DFT results

With ωB97M-V//ωB97X-D3(BJ), we obtain for the gas-phase dissociation Co(CO)2(NO)(CNMe)⁺ → Co(CO)2(NO) + CNMe⁺ (CNMe: methyl isocyanide) (remark: not checked against measurements; spin-contaminated) an energy of dissociation at 0 K of 6.13 eV.
With r2SCAN with HSE06 band edges + a polaron self-interaction correction, we obtain for interstitial F (F_i) in ZnInGaO4 (indium gallium zinc oxide) in R3m, #160 (under the most favourable growth conditions for the dopant, Δμ_F = -2.84 eV relative to the elemental phase) (remark: a lower state may be missing; not checked against measurements) a formation energy at the VBM for charge state 0 of 3.29 eV.
With RPBE + harmonic transition-state theory on rescaled r2SCAN geometries and vibrations, we obtain for S migration by the interstitial mechanism in NiSi in Pnma (at rest S takes a site of Ni and pushes that atom out, in the slowest direction, along [100]) (remark: not checked against measurements; the small cell strains the saddle, raising its energy; the barrier within one plane is at rougher settings; one saddle of the network is mostly a move of host atoms, with an assumed prefactor; an unconverged hop may be higher; a lower path may have been missed; most of the impurity would be trapped at vacancies, so a measured diffusivity would be lower) a common logarithm of the diffusion constant in m² s⁻¹ at 100 °C of -24.9, a common logarithm of the diffusion constant in m² s⁻¹ at 400 °C of -16.8, a common logarithm of the diffusion constant in m² s⁻¹ at 800 °C of -13.1, an Arrhenius activation energy Ea of diffusion at 400 °C of 1.33 eV and a base-10 logarithm of the Arrhenius prefactor for diffusion in m²/s at 400 °C of -6.8.
With RPBE//rev-vdW-DF2, we obtain for the bond scission of adsorbed CCN that gives C2* and N* on rhodium (111) (remark: not checked against measurements) a reaction energy at infinite separation of the adsorbed species of 0.66 eV.
Calculations on the aqueous cleavage of the Sn-O bond of Sn(OH)3-OZn(OH)(H2O)2 (a cluster model of an oxide of In, Ga, Zn or Sn, such as IGZO or ITO) by HF (3 additional explicit waters, etchant concentration 1 mol/L, via initial coordination of the entering group to the metal) with PBE0-D3(BJ)/SMD//B3LYP-D4 (remark: this method missed its lab check; the metal has fewer neighbors than in many solids, so may react far more easily than its film; the metal may hold too few waters; ωB97M-V's barriers on metals are below measured ones; forms with a further bridge, which can be much lower, were left out) yield a Gibbs free energy of activation ΔG‡ at 25 °C for the greatest climb from the reactants or any previously reached minimum of 50.1 kJ mol⁻¹ and a log10(k_Eyring/s⁻¹) per bond at 25 °C with 1 mol/L etchant of 4.0.
With r2SCAN+rVV10//rev-vdW-DF2, we obtain for the rearrangement of adsorbed Ta(NH)F2 to adsorbed Ta(HF)NF on the N-terminated (10-11) surface of ε-TaN (remark: this method puts whole depositions too far uphill) a reaction energy at infinite separation of the adsorbed species of 1.90 eV.
Calculations on an isolated Ca⁰–Mn⁰ atom pair (lowest state found, impact parameter b = 0, vs. Ecm) with scalar-relativistic Hartree-Fock (remark: not checked against measurements) yield a minimum internuclear distance at a collision energy of 1000 eV of 0.4948 Å and a minimum internuclear distance at a collision energy of 3000 eV of 0.3306 Å.
With ωB97X-D3(BJ), we obtain for the metathesis reaction MoI4 + AlCl3 → MoClI3 + AlCl2I in the gas phase a length of the newly formed Mo–Cl bond in the first product of 2.22 Å, a Mayer bond order (MBO) of the newly formed Mo–Cl bond in the first product of 1.13 and a partial atomic charge (Hirshfeld) on Mo in product 1 of 0.41 e.